Computed values

O-deficient, N-doped tetragonal HfO₂ (P42/nmc) with 3.12% N on anion sites and 1.56% compensating vacancies on O sites, lattice-matched to the (001) plane of the polar phase at -2% biaxial strain, in its own lowest-energy orientation, Hf₃₂O₆₁N₂ supercell | DFT-PBEsol (remark: not checked against measurements; the tetragonal cell is distorted, and is tetragonal only on average) | mean optical permittivity: 5.25
Y-doped m-HfO₂ (P21/c, 12.5% cation substitution, charge-compensating vacancies at 3.12% of O sites, dopants sequentially filling neighboring cation planes normal to the polar-phase b axis), no external stress, supercell composition Hf₂₈Y₄O₆₂ | DFT (r2SCAN) (remark: not checked against measurements) | mean optical permittivity: 4.43
monoclinic (P21/c) ZrO₂ with Al on 12.5% of the cation sites and compensating vacancies on 3.12% of the O sites, with the dopants clustered on neighbouring sites, no external stress, supercell composition Zr₂₈Al₄O₆₂ | r2SCAN+rVV10 (remark: not checked against measurements) | mean optical permittivity: 4.65
polar orthorhombic (Pca21) ZrO₂ with N on 3.12% of the anion sites and Cl on 3.12% of the anion sites, no external stress, supercell composition Zr₃₂O₆₀N₂Cl₂ | DFT (r2SCAN) (remark: not checked against measurements) | mean optical permittivity: 5.19
Sc/V co-substituted Pca2₁ HfO₂ (Sc on 6.25% of cation sites, V on 6.25% of cation sites), σ = 0, single SQS configuration, Hf₂₈Sc₂V₂O₆₄ | DFT (LDA) (remark: not checked against measurements) | mean optical permittivity: 5.56
sodium-doped ZrO₂, monoclinic P21/c polymorph, 6.25% cation-site substitution, 4.69% of O sites vacant as compensation, σ = 0, single SQS configuration, Zr₃₀Na₂O₆₁ | r2SCAN+rVV10 (remark: not checked against measurements) | mean optical permittivity: 4.67
monoclinic (P21/c) Hf0.5Zr0.5O2 with Ga on 9.38% of the cation sites and P on 9.38% of the cation sites, stress-free, one quasi-random Hf13Zr13Ga3P3O64 cell | hybrid DFT (HSE06) (remark: not checked against measurements) | mean optical permittivity: 4.13
monoclinic (P21/c) HfO2 with Se on 6.25% of the anion sites, stress-free, Hf32O60Se4 cell | hybrid DFT (HSE06) (remark: not checked against measurements) | mean optical permittivity: 4.70